According to GGA-PBEsol, ZrV2O6 (Cm) (↑↑ spin arrangement) has a cell parameter a of 9.650 Å, a b lattice parameter of 3.602 Å, a c-axis lattice parameter of 6.563 Å, a crystallographic density Dx of 4.799 g/cm3 and a ⟨dNN⟩ of 1.855 Å.